{"formula": "reconstructed variant of OH-bearing amorphous Al2O3", "case": "recoil ejection of Al from the surface, outward normal impulse on the aluminum atom, bound to the surface via 4 oxygen neighbors and recessed 3.04 Å from the highest atom, recoil energy 20.33 eV, one trajectory in a 1.11 nm² cell at 0 K", "xc": "r2SCAN molecular dynamics", "remark": "a learned potential made the glass", "m(Al) within the atomic spheres at t = 4.53 fs [Bohr magnetons]": 0.00, "m(Al) within the atomic spheres at t = 9.34 fs [Bohr magnetons]": 0.00, "m(Al) within the atomic spheres at t = 13.73 fs [Bohr magnetons]": 0.16, "m(Al) within the atomic spheres at t = 19.75 fs [Bohr magnetons]": 0.20, "m(Al) within the atomic spheres at t = 26.98 fs [Bohr magnetons]": 0.03, "m(Al) within the atomic spheres at t = 33.96 fs [Bohr magnetons]": 0.00}